First-principles data

* Cu2ZnO4 [C2/c, monoclinic], neutral Zn on the Cu site, 28-atom simulation cell: DFT-r2SCAN net spin magnetisation per cell 1 μ_B, maximum spin magnetic moment on a single atom 0.175 μ_B
* Hf5MoN6 (10-10) surface [P-62m, hexagonal], 4.6 Å thick film: DFT-r2SCAN surface energy 2.67 J/m2
* Heusler LiNi2Ge [Fm-3m, cubic], Zn-for-Ni substitution, 1 of 16 replaced: DFT-r2SCAN cell length a 5.644 Å, mean dopant–neighbour distance over the 8 closest atoms 2.493 Å, change in cell volume per atom 1.483 %
* CdHg2Zn2Te5 (0 1 0) surface [R3m, rhombohedral], 8.9 Å thick film: DFT-r2SCAN surface energy 0.20 J/m2
* Cs3RbNa2As2 (11-20) surface [P3m1, trigonal], 8.1 Å thick film: DFT-PBEsol (remark: doubtful) WF 2.33 eV
* MgLaSi2 (1 1 0) surface [I41/amd, tetragonal], 4.5 Å thick film: vdW-DF computed band gap 0.00 eV
* Cs2TaBr6 [Fm-3m], neutral Ta vacancy, 36-atom cell: DFT-r2SCAN density of states within about 0.4 eV of the Fermi energy 0.569 states/eV per atom
* Ba2Cu3Se2O2 (1 0 0) surface [I4/mmm, tetragonal], 6.0 Å thick film: DFT-HSE06 (remark: doubtful: it includes the strain energy of another functional's geometry) surface energy 0.71 J/m2